1. unmodified aluminum (111), ordered monolayer of the thiol C11H25NS (R-SH → RS* + ½ H2, R = 11-aminoundecyl), areal density 3.63 nm⁻², 1-molecule supercell: r2SCAN+rVV10 on rev-vdW-DF2 geometries (remark: this kind of calculation missed its lab check; such changes were mostly too negative; a thicker slab binds a little more weakly) change in work function after coating (Δφ) -0.63 eV